Simulation summary

rhombohedral As1 Pb2 Pd3 (space group R-3m) / r²SCAN+SOC (remark: doubtful: it includes the strain energy of another functional's geometry) / E_form: -0.22 eV atom⁻¹
monoclinic Pt1 Si4 Zr3 (space group Pm) / PBE / E_form: -0.70 eV atom⁻¹
rhombohedral ordered PbS0.75Se0.25 (space group R-3m) / PBEsol / E_form: -0.56 eV atom⁻¹
Zn2TeSe (space group R-3m) / PBEsol (remark: doubtful) / E_form: -0.27 eV atom⁻¹
orthorhombic Al1 As1 Bi1 In1 (space group Pmm2) / PET-MAD-S 1.6 (machine-learned potential) / E_form: -0.21 eV atom⁻¹
orthorhombic Cr1 Mn1 O4 Sn1 (space group P2_12_12_1) / PBE+U / E_form: -1.88 eV atom⁻¹
trigonal Bi1 Cs3 I9 Sb1 (space group P3m1) / PBE / E_form: -1.07 eV atom⁻¹
rhombohedral Ba1 Hf1 O2 (space group R3m) / PBE / E_form: -2.29 eV atom⁻¹
tetragonal Co6 Ta1 W1 (space group P4/mmm) / r2SCAN (remark: doubtful: it includes the strain energy of another functional's geometry) / E_form: 0.03 eV atom⁻¹
MoSeTe (space group P-6m2) / r²SCAN+D3(BJ) / E_form: -0.50 eV atom⁻¹
PbHgSSe (space group Pmm2) / PBE / E_form: -0.23 eV atom⁻¹
tetragonal Ge2 Hf1 O8 Zr1 (space group I-4) / TPSS (remark: doubtful: it includes the strain energy of another functional's geometry) / E_form: -2.67 eV atom⁻¹
trigonal Al1 F6 Li1 Zn1 (space group P312) / PBEsol / E_form: -3.02 eV atom⁻¹
trigonal Ge1 S1 Se3 Sn1 (space group P3m1) / PBE+D3(BJ) / E_form: -0.26 eV atom⁻¹
SrCaSn2O6 (space group Imm2) / LDA / E_form: -2.64 eV atom⁻¹
trigonal As1 B3 Sb2 (space group P3m1) / r²SCAN+D3(BJ)-ATM / E_form: 0.23 eV atom⁻¹